Calculated properties

PtAl₂ (#62) was studied in r2SCAN, where its reflectance dip wavelength equals 530 nm and its minimum reflectance of the dip equals 46 %.
Within r2SCAN, Cu2Ga3Al (P-4m2) is found to have a reflectance dip wavelength of 620 nm and a minimum reflectance of the dip of 47 %.
Within r2SCAN, BaPtZn₂ (#63) is found to have a reflectance dip wavelength of 390 nm and a minimum reflectance of the dip of 42 %.
Within r2SCAN, Nb2RhPd6 (C2/m) is found to have a reflectance dip wavelength of 660 nm and a minimum reflectance of the dip of 59 %.
Au₂AlSn₂ (#36) was studied in r2SCAN, where its reflectance dip wavelength equals 390 nm and its minimum reflectance of the dip equals 53 %.
AgSe2 (C2/m) was studied in r2SCAN+rVV10, where its reflectance dip wavelength equals 400 nm and its minimum reflectance of the dip equals 18 %.
YIrPtSi₂ (#129) was studied in r2SCAN, where its reflectance dip wavelength equals 480 nm and its minimum reflectance of the dip equals 41 %.
MgZrAu₂ (#123) was studied in r2SCAN, where its reflectance dip wavelength equals 400 nm and its minimum reflectance of the dip equals 38 %.
Within r2SCAN, Fe2Co5Ni (I4/mmm) is found to have a reflectance dip wavelength of 420 nm and a minimum reflectance of the dip of 54 %.
Within r2SCAN, TiNbGaN (#187) is found to have a reflectance dip wavelength of 650 nm and a minimum reflectance of the dip of 48 %.
Within r2SCAN, Sc2NiRu5B2 (P4/mbm) is found to have a reflectance dip wavelength of 410 nm and a minimum reflectance of the dip of 49 %.
Dy₂BiO₂ (#139) was studied in r2SCAN, where its reflectance dip wavelength equals 500 nm and its minimum reflectance of the dip equals 9 %.
Within r2SCAN, Ti₆In₂CO (#225) is found to have a reflectance dip wavelength of 700 nm and a minimum reflectance of the dip of 46 %.
Li₄PdCd (#63) was studied in r2SCAN, where its reflectance dip wavelength equals 450 nm and its minimum reflectance of the dip equals 58 %.
NiRh₄ (#71) was studied in r2SCAN, where its reflectance dip wavelength equals 410 nm and its minimum reflectance of the dip equals 73 %.
Within r2SCAN, BaCuF6 (R-3m) is found to have a reflectance dip wavelength of 690 nm and a minimum reflectance of the dip of 6 %.